DFT results

transition-state theory on r2SCAN+rVV10 gives the reaction C2H3O2* + H2O → AcOH + OH* at a full inhibitor layer of acetic acid (bound by AcOH → C2H3O2* + ½ H2; 7.6 per nm²) on clean Ru(0001) surface (1.57 nm² surface unit cell, gas-phase pressure of 10 Pa) (remark: this method missed its lab check on layers' densities and losses; includes a rearrangement of the surface) a log10 of the net turnover frequency in s⁻¹ at 150 °C, neglecting competing reactions of -11.6, a log10 of the net turnover frequency in s⁻¹ at 250 °C, neglecting competing reactions of -8.1, a log10 of the net turnover frequency in s⁻¹ at 350 °C, neglecting competing reactions of -5.7 and a log10 of the net turnover frequency in s⁻¹ at 450 °C, neglecting competing reactions of -4.1.
transition-state theory on HSE06-D3(BJ)//r2SCAN+rVV10 predicts that the reaction O-H* + Mo(NMe2)4 → O-Mo(NMe2)3* + HNMe2 (Mo(NMe2)4 = tetrakis(dimethylamido)molybdenum) on methylated amorphous SiO2 (a model of SiOCH), with 2.8 Si-CH3 and 1.4 OH per nm² (1.45 nm² cell, gas at 10 Pa) (remark: r2SCAN+rVV10 missed its lab check on sticking probabilities; its electronic state is in doubt; one patch of a glass that a learned potential made; the slab may have a lower form) has a log10 of the net turnover frequency in s⁻¹ at 150 °C, neglecting competing reactions of 4.2, a log10 of the net turnover frequency in s⁻¹ at 250 °C, neglecting competing reactions of 4.1, a log10 of the net turnover frequency in s⁻¹ at 350 °C, neglecting competing reactions of 4.0 and a log10 of the net turnover frequency in s⁻¹ at 450 °C, neglecting competing reactions of 3.5.
transition-state theory on optB88-vdW//r2SCAN+rVV10 gives the reaction AlMe3 → AlMe2* + Me* (AlMe3 = trimethylaluminium) at a full inhibitor layer of (dimethylamino)trimethylsilane (bound by SiMe3(NMe2) + H* → SiC3H9* + C2H7N; 2.7 per nm²), less one molecule per cell, on amorphous Al2O3 surface bearing 7.2 OH groups per nm² (1.11 nm² surface unit cell, gas-phase pressure of 10 Pa) (remark: not checked against measurements; from a constrained structure, not a true saddle; one patch of a glass that a learned potential made; the product can fall back, so it assumes a further step that takes 1 s; the slab has a lower form; with estimated vibrations) a log10 of the net turnover frequency in s⁻¹ at 150 °C, neglecting competing reactions of -22.7, a log10 of the net turnover frequency in s⁻¹ at 250 °C, neglecting competing reactions of -18.6 and a log10 of the net turnover frequency in s⁻¹ at 350 °C, neglecting competing reactions of -16.0.
transition-state theory on rev-vdW-DF2//r2SCAN+rVV10 predicts that the reaction O-H* + Ru(C6H6)(chd) → O-Ru(chd)(C6H6·H)* (Ru(C6H6)(chd) = (benzene)(1,3-cyclohexadiene)ruthenium) on amorphous Ta2O5 surface bearing 4.7 OH groups per nm² (1.27 nm² surface unit cell, gas-phase pressure of 10 Pa) (remark: this method missed its lab check on sticking probabilities; a lower path may exist; one patch of a glass that a learned potential made; the product can fall back, so it assumes a further step that takes 1 s; the slab has a lower form; with estimated vibrations) has a log10 of the net turnover frequency in s⁻¹ at 150 °C, neglecting competing reactions of -11.6, a log10 of the net turnover frequency in s⁻¹ at 250 °C, neglecting competing reactions of -12.2, a log10 of the net turnover frequency in s⁻¹ at 350 °C, neglecting competing reactions of -12.7 and a log10 of the net turnover frequency in s⁻¹ at 450 °C, neglecting competing reactions of -13.0.